First-principles data

Calculations on CaZn₇Fe₂O₁₀ (Cm, no. 8) with r²SCAN yield a ρ_calc of 5.16 g cm⁻³, an energy above the lowest-energy combination of other phases of 89 meV/atom, an E_coh per atom of 4.18 eV/atom and a DOS at EF of 0.26 per eV per atom. With r²SCAN+rVV10, we obtain for Sr₃SnSe₄ (Cmc2₁, no. 36) a ρ_calc of 4.80 g cm⁻³, an energy above the lowest-energy combination of other phases of 5 meV/atom and an E_coh per atom of 4.42 eV/atom. With r²SCAN, we obtain for RaMn₂N₂ (I4/mmm, no. 139) a ρ_calc of 7.92 g cm⁻³, an energy above the lowest-energy combination of other phases of 22 meV/atom and an E_coh per atom of 4.08 eV/atom. Calculations on Ca₂SiTeO₆ (Cmc2₁, no. 36) with r²SCAN yield a ρ_calc of 3.98 g cm⁻³, an energy above the lowest-energy combination of other phases of 92 meV/atom and an E_coh per atom of 5.42 eV/atom. With PBE, we obtain for TiV₂Si (P4₂/mmc, no. 131) a ρ_calc of 5.36 g cm⁻³, an energy above the lowest-energy combination of other phases of 94 meV/atom, an E_coh per atom of 5.56 eV/atom and a DOS at EF of 1.67 per eV per atom. Experiment gives AsI3 (R-3) a density of 4.69 g/cm³ (298 K). Calculations on rhombohedral AsI3 (R-3) with r²SCAN+D4 yield a ρ_calc of 4.77 g cm⁻³ and an energy above the lowest-energy combination of other phases of -74 meV/atom. Calculations on NaCaMoN₃ (Cc, no. 9) with PBE yield a ρ_calc of 3.40 g cm⁻³, an energy above the lowest-energy combination of other phases of -20 meV/atom and an E_coh per atom of 4.89 eV/atom. Calculations on KScV₃O₅ (Pm, no. 6) with r²SCAN+U yield a ρ_calc of 4.58 g cm⁻³. Calculations on TlBaLaI₆ (P312, no. 149) with r²SCAN yield a ρ_calc of 3.83 g cm⁻³, an energy above the lowest-energy combination of other phases of 55 meV/atom and an E_coh per atom of 3.33 eV/atom. With r²SCAN, we obtain for BaLaV₂O₆ (P4/mmm, no. 123) a ρ_calc of 6.56 g cm⁻³, an energy above the lowest-energy combination of other phases of 5 meV/atom, an E_coh per atom of 6.39 eV/atom and a DOS at EF of 0.30 per eV per atom. Calculations on RaTe (radium telluride) (P6₃/mmc, no. 194) with r²SCAN+rVV10 yield a ρ_calc of 5.10 g cm⁻³ and an E_coh per atom of 3.89 eV/atom. Calculations on PH₄F (R3m, no. 160) with r²SCAN+D4 yield a ρ_calc of 1.33 g cm⁻³. Experimentally, UFe4Al8 (I4/mmm) has a density of 5.83 g/cm³ (ThMn12 type). With PBE, we obtain for UFe₄Al₈ (I4/mmm, no. 139) a ρ_calc of 5.94 g cm⁻³, an energy above the lowest-energy combination of other phases of -3 meV/atom, an E_coh per atom of 4.44 eV/atom and a DOS at EF of 0.80 per eV per atom. Calculations on KHg₃ (Fm-3m, no. 225) (nonmagnetic calculation) with r²SCAN yield a ρ_calc of 9.02 g cm⁻³, an E_coh per atom of 0.79 eV/atom and a DOS at EF of 0.39 per eV per atom. Calculations on K₅Ag₃F₁₂ (P-1, no. 2) with r²SCAN yield a ρ_calc of 3.74 g cm⁻³ and an energy above the lowest-energy combination of other phases of 16 meV/atom. With r²SCAN+rVV10, we obtain for NaV₂F₆ (C2/m, no. 12) a ρ_calc of 3.53 g cm⁻³ and an E_coh per atom of 5.01 eV/atom. With r²SCAN, we obtain for Rb₄CoS₄ (P-42₁c, no. 114) a ρ_calc of 3.00 g cm⁻³, an energy above the lowest-energy combination of other phases of 113 meV/atom and an E_coh per atom of 3.12 eV/atom. Calculations on BaWSiN4 (I-4) with PBE yield a ρ_calc of 5.32 g cm⁻³ and an E_coh per atom of 6.06 eV/atom. With r²SCAN, we obtain for CoOsAl₂ (Fm-3m, no. 225) a ρ_calc of 10.05 g cm⁻³, an energy above the lowest-energy combination of other phases of 6 meV/atom, an E_coh per atom of 5.51 eV/atom and a DOS at EF of 0.35 per eV per atom. Calculations on BaOs₂P₂ (I4/mmm, no. 139) with r²SCAN yield a ρ_calc of 9.55 g cm⁻³, an energy above the lowest-energy combination of other phases of -131 meV/atom, an E_coh per atom of 5.82 eV/atom and a DOS at EF of 0.34 per eV per atom. With r²SCAN+rVV10, we obtain for Cu₃AuI₆ (C2/m, no. 12) a ρ_calc of 6.24 g cm⁻³, an energy above the lowest-energy combination of other phases of 55 meV/atom and an E_coh per atom of 2.60 eV/atom. In experiments on MnF3 (C2/c), the density is 3.701 g/cm³ (monoclinic, VF3 type, powder, 291 K, X-ray diffraction). With r²SCAN+U, we obtain for MnF₃ (manganese(III) fluoride) (C2/c, no. 15) a ρ_calc of 3.66 g cm⁻³. In the lab, GdSi (Pnma) shows a density of 6.976 g/cm³ (X-ray). With PBE, we obtain for GdSi (Pnma) a ρ_calc of 6.89 g cm⁻³, an E_coh per atom of 4.93 eV/atom and a DOS at EF of 0.34 per eV per atom. With r²SCAN+rVV10, we obtain for RbRu2O4F3 (Cm) a ρ_calc of 4.86 g cm⁻³, an energy above the lowest-energy combination of other phases of 81 meV/atom and an E_coh per atom of 4.50 eV/atom. Calculations on ordered HfI₁.₅Br₁.₅ (Pmmn, no. 59) with r²SCAN+D4 yield a ρ_calc of 5.68 g cm⁻³ and an energy above the lowest-energy combination of other phases of 8 meV/atom. Experiment gives FeTa2O6 (P42/mnm) a density of 7.9 g/cm³ (tapiolite). Calculations on FeTa₂O₆ (iron(II) tantalate) (P4₂/mnm, no. 136) with PBE yield a ρ_calc of 8.02 g cm⁻³ and an E_coh per atom of 6.86 eV/atom. With r²SCAN, we obtain for Rb₂ThF₆ (P-62m, no. 189) a ρ_calc of 5.49 g cm⁻³ and an E_coh per atom of 5.27 eV/atom. With r²SCAN, we obtain for Ti₃NbO₈ (P2/m, no. 10) a ρ_calc of 4.69 g cm⁻³, an energy above the lowest-energy combination of other phases of 15 meV/atom, an E_coh per atom of 6.78 eV/atom and a DOS at EF of 0.39 per eV per atom. When KYF4 (phase not stated) is measured, the density is 3.6 g/cm³. Calculations on KYF4 (I41/amd) with r²SCAN+rVV10 yield a ρ_calc of 3.83 g cm⁻³, an energy above the lowest-energy combination of other phases of 54 meV/atom and an E_coh per atom of 5.49 eV/atom. Calculations on Li₄Mn₃O₇ (P1, no. 1) with r²SCAN yield a ρ_calc of 4.22 g cm⁻³, an energy above the lowest-energy combination of other phases of 31 meV/atom and an E_coh per atom of 4.75 eV/atom. With r²SCAN, we obtain for BaAgCuS₂ (P4/nmm, no. 129) a ρ_calc of 5.92 g cm⁻³, an energy above the lowest-energy combination of other phases of 40 meV/atom and an E_coh per atom of 4.01 eV/atom. With r²SCAN, we obtain for Au₂PdSn (Pmmn, no. 59) a ρ_calc of 14.44 g cm⁻³, an E_coh per atom of 3.74 eV/atom and a DOS at EF of 0.35 per eV per atom.